Computed values

We ran DFT (r2SCAN) on the dilute limit of Nb doping in VGe2 [No. 180] (remark: it replaces V) and found that its heat of solution at saturation is -0.12 eV and its change of volume is 6.0 Å³ per solute atom.